DFT results

Crystal	Space group	Case	Theory	Remark	Result
4H-silicon carbide	-	In replacing Si (In_{Si}), 4H polytype, Si(h) site, q = -1, no phonon-carrier scattering, directionally averaged	HSE06 (partly with r2SCAN force constants) + T-matrix and Boltzmann transport	the same calculation in r2SCAN missed its lab check on dopants that give free carriers; the defect's scattering is probably a little low; from a small supercell, whose images affect the defect strongly	defect concentration nd that lowers κL by 10% at 300 K 1.1e+18 cm^-3; defect concentration nd that lowers κL by 50% at 300 K 4.1e+19 cm^-3
zinc-blende GeSi	F-43m, cubic	O at an interstitial site (Oᵢ), ordered cell, neutral defect	r2SCAN + T-matrix and Boltzmann transport	this method missed its lab check; the real, disordered material conducts heat much less well; rough, as an atom is too loosely held to be harmonic	defect concentration nd that lowers κL by 10% at 300 K 5.7e+18 cm^-3; defect concentration nd that lowers κL by 50% at 300 K 1e+20 cm^-3
diamond cubic Si	Fd-3m	Nb on Si's site, charge -1, 2 unpaired electrons, no free-carrier scattering	PBEsol (partly with r2SCAN force constants) + T-matrix and Boltzmann transport	the same calculation in r2SCAN missed its lab check on dopants that give free carriers; leaves out scattering by the defect's spin or reorientation; from a small supercell, whose images affect the defect strongly	defect concentration nd that lowers κL by 10% at 300 K 2.7e+18 cm^-3; defect concentration nd that lowers κL by 50% at 300 K 6.1e+19 cm^-3
zinc-blende aluminum arsenide	F-43m, cubic	Sb replacing As (Sb_{As}), electrically neutral	HSE06 (partly with r2SCAN force constants) + T-matrix and Boltzmann transport	the same calculation in r2SCAN missed its lab check	defect concentration nd that lowers κL by 10% at 300 K 7.5e+18 cm^-3; defect concentration nd that lowers κL by 50% at 300 K 1.1e+20 cm^-3
indium gallium zinc oxide	R3m, rhombohedral	Au replacing Ga (Au_{Ga}), charge-neutral defect, ordered configuration, averaged over crystal directions	r2SCAN + T-matrix and Boltzmann transport	this method missed its lab check; the real, disordered material conducts heat much less well	defect concentration nd that lowers κL by 10% at 300 K 1.6e+19 cm^-3; defect concentration nd that lowers κL by 50% at 300 K 3.7e+20 cm^-3
cubic boron arsenide	-	Ru replacing B (Ru_{B}), charge state +1, free-carrier scattering neglected	r2SCAN + T-matrix and Boltzmann transport	this method missed its lab check on dopants that give free carriers	defect concentration nd that lowers κL by 10% at 300 K 5.3e+17 cm^-3; defect concentration nd that lowers κL by 50% at 300 K 5.9e+18 cm^-3
zinc-blende indium arsenide	F-43m, cubic	Sc replacing In (Sc_{In}), electrically neutral	HSE06 (partly with r2SCAN force constants) + T-matrix and Boltzmann transport	the same calculation in r2SCAN missed its lab check	defect concentration nd that lowers κL by 10% at 300 K 1.3e+19 cm^-3; defect concentration nd that lowers κL by 50% at 300 K 2e+20 cm^-3
α-alumina	-	Si replacing O (Si_{O}), orientationally averaged, +4 charge state, Si displaced on relaxation into an interstitial–vacancy-like pair, without phonon–carrier scattering	HSE06 (partly with r2SCAN force constants) + T-matrix and Boltzmann transport	the same calculation in r2SCAN missed its lab check on dopants that give free carriers; the defect's scattering is probably a little low	defect concentration nd that lowers κL by 10% at 300 K 1.5e+19 cm^-3; defect concentration nd that lowers κL by 50% at 300 K 2.3e+20 cm^-3
rutile tin dioxide	P4₂/mnm, tetragonal	W replacing Sn (W_{Sn}), +2 charge state, excluding phonon scattering by free carriers, isotropic average	HSE06 (partly with r2SCAN force constants) + T-matrix and Boltzmann transport	the same calculation in r2SCAN missed its lab check on dopants that give free carriers; the defect's scattering is probably a little low; the change in the bonds probably reaches beyond the atoms calculated	defect concentration nd that lowers κL by 10% at 300 K 1.9e+19 cm^-3; defect concentration nd that lowers κL by 50% at 300 K 2.9e+20 cm^-3
wurtzite AlN	P63mc	Co on Al's site, charge -1, 3 unpaired electrons, no free-carrier scattering, averaged over directions	PBEsol (partly with r2SCAN force constants) + T-matrix and Boltzmann transport	the same calculation in r2SCAN missed its lab check on dopants that give free carriers; the defect's scattering is probably a little low; leaves out scattering by the defect's spin or reorientation	defect concentration nd that lowers κL by 10% at 300 K 5.1e+18 cm^-3; defect concentration nd that lowers κL by 50% at 300 K 8.9e+19 cm^-3
wurtzite zinc oxide	-	Ta replacing Zn (Ta_{Zn}), +3 charge state, excluding phonon scattering by free carriers, isotropic average	HSE06 (partly with r2SCAN force constants) + T-matrix and Boltzmann transport	the same calculation in r2SCAN missed its lab check on dopants that give free carriers; the defect's scattering is probably a little low	defect concentration nd that lowers κL by 10% at 300 K 3.7e+18 cm^-3; defect concentration nd that lowers κL by 50% at 300 K 6.2e+19 cm^-3
alpha-gallium oxide	R-3c, rhombohedral	As replacing O (As_{O}), -1 charge state, excluding phonon scattering by free carriers, isotropic average	PBEsol (partly with r2SCAN force constants) + T-matrix and Boltzmann transport	the same calculation in r2SCAN missed its lab check on dopants that give free carriers; the defect's scattering is probably a little low	defect concentration nd that lowers κL by 10% at 300 K 1.9e+19 cm^-3; defect concentration nd that lowers κL by 50% at 300 K 3.5e+20 cm^-3
wurtzite beryllium oxide	-	Mg replacing Be (Mg_{Be}), neutral defect, directionally averaged	r2SCAN + T-matrix and Boltzmann transport	this method missed its lab check	defect concentration nd that lowers κL by 10% at 300 K 1.1e+19 cm^-3; defect concentration nd that lowers κL by 50% at 300 K 1.4e+20 cm^-3
B1 magnesium oxide	-	Sr replacing Mg (Sr_{Mg}), electrically neutral	HSE06 (partly with r2SCAN force constants) + T-matrix and Boltzmann transport	the same calculation in r2SCAN missed its lab check	defect concentration nd that lowers κL by 10% at 300 K 2.1e+19 cm^-3; defect concentration nd that lowers κL by 50% at 300 K 3.9e+20 cm^-3
monoclinic hafnium oxide	P2₁/c, monoclinic	F replacing O (F_{O}), threefold-coordinated O site, +1 charge state, free-carrier scattering neglected, directionally averaged	HSE06 (partly with r2SCAN force constants) + T-matrix and Boltzmann transport	the same calculation in r2SCAN missed its lab check on dopants that give free carriers; the defect's scattering is probably a little low; the host's anharmonic force constants fit less well than usual	defect concentration nd that lowers κL by 10% at 300 K 2.9e+20 cm^-3
diamond (carbon)	-	B at an interstitial site (Bᵢ), charge state -1, free-carrier scattering neglected	r2SCAN + T-matrix and Boltzmann transport	this method missed its lab check on dopants that give free carriers	defect concentration nd that lowers κL by 10% at 300 K 2.4e+18 cm^-3; defect concentration nd that lowers κL by 50% at 300 K 3.6e+19 cm^-3
zinc-blende InP	F-43m	interstitial F, charge -1, no free-carrier scattering	PBEsol (partly with r2SCAN force constants) + T-matrix and Boltzmann transport	the same calculation in r2SCAN missed its lab check on dopants that give free carriers; the defect's scattering is probably a little low	defect concentration nd that lowers κL by 10% at 300 K 1.1e+19 cm^-3; defect concentration nd that lowers κL by 50% at 300 K 1.6e+20 cm^-3
zinc-blende aluminum phosphide	-	Co replacing Al (Co_{Al}), net charge: -1, unpaired electrons: 3, free-carrier scattering omitted	PBEsol (partly with r2SCAN force constants) + T-matrix and Boltzmann transport	the same calculation in r2SCAN missed its lab check on dopants that give free carriers; the defect's scattering is probably a little low; leaves out scattering by the defect's spin or reorientation	defect concentration nd that lowers κL by 10% at 300 K 2.4e+19 cm^-3; defect concentration nd that lowers κL by 50% at 300 K 3.3e+20 cm^-3
bixbyite indium oxide	-	Cu replacing In (Cu_{In}), +2 charge state on the S₆ indium site, excluding phonon scattering by free carriers	HSE06 (partly with r2SCAN force constants) + T-matrix and Boltzmann transport	the same calculation in r2SCAN missed its lab check on dopants that give free carriers; the defect's scattering is probably a little low	defect concentration nd that lowers κL by 10% at 300 K 1.2e+20 cm^-3
beta-silicon nitride	-	C replacing Si (C_{Si}), neutral defect, directionally averaged	PBEsol (partly with r2SCAN force constants) + T-matrix and Boltzmann transport	the same calculation in r2SCAN missed its lab check; this method makes the pure crystal's conductivity far too high; a defect's relative effect may be much too large	defect concentration nd that lowers κL by 10% at 300 K 3.3e+19 cm^-3; defect concentration nd that lowers κL by 50% at 300 K 5.4e+20 cm^-3
zinc-blende boron phosphide	F-43m, cubic	F replacing P (F_{P}), charge state 0, optimized geometry with off-center F	PBEsol (partly with r2SCAN force constants) + T-matrix and Boltzmann transport	the same calculation in r2SCAN missed its lab check; from a small supercell, whose images affect the defect strongly	defect concentration nd that lowers κL by 10% at 300 K 1.4e+18 cm^-3; defect concentration nd that lowers κL by 50% at 300 K 2.4e+19 cm^-3
3C-gallium phosphide	-	H at an interstitial site (Hᵢ), charge state +1, free-carrier scattering neglected	r2SCAN + T-matrix and Boltzmann transport	this method missed its lab check on dopants that give free carriers; the defect's scattering is probably a little low; rough, as an atom is too loosely held to be harmonic	defect concentration nd that lowers κL by 10% at 300 K 1.1e+18 cm^-3; defect concentration nd that lowers κL by 50% at 300 K 3e+19 cm^-3
boron nitride	F-43m, cubic	Ru replacing B (Ru_{B}), charge state +1, free-carrier scattering neglected	PBEsol (partly with r2SCAN force constants) + T-matrix and Boltzmann transport	the same calculation in r2SCAN missed its lab check on dopants that give free carriers; the defect's scattering is probably a little low; from a small supercell, whose images affect the defect strongly	defect concentration nd that lowers κL by 10% at 300 K 3.3e+18 cm^-3; defect concentration nd that lowers κL by 50% at 300 K 6.3e+19 cm^-3
zinc-blende aluminum antimonide	-	N replacing Sb (N_{Sb}), electrically neutral	PBEsol (partly with r2SCAN force constants) + T-matrix and Boltzmann transport	the same calculation in r2SCAN missed its lab check	defect concentration nd that lowers κL by 10% at 300 K 7.1e+18 cm^-3; defect concentration nd that lowers κL by 50% at 300 K 1.2e+20 cm^-3